DFT results

r2SCAN run on C1 Hf1 N3 V3 (P4/mmm, No. 123), on the lattice of Ti3HfCN3 finished: magnetic moment per atom = 0.58 Bohr magnetons per atom